{"compound": "Hf3Zr2N5", "space_group": "C2/m", "method": "DFT-PBE", "mean distance from Hf to its 6 nearest neighbours [Å]": 2.258}
{"compound": "InGaPSb", "space_group": "Pmm2", "system": "P_In^{×}, -1.6% biaxial epitaxial strain on (001) (ordered-phase indexing), 32-atom simulation cell, elemental phases as reference", "method": "SevenNet-0 (machine-learned potential)", "defect formation energy [eV]": 0.9}
{"compound": "InGa2AlO6", "space_group": "Cm", "system": "neutral Ga vacancy (6-fold site), 30-atom cell, from the pure elements", "method": "DFT-PBEsol", "defect formation energy [eV]": 9.1}
{"compound": "zincblende aluminum phosphide", "method": "DFT-HSE06", "theoretical band gap [eV]": 2.4, "observed": "band gap 2.5 eV (0 K)"}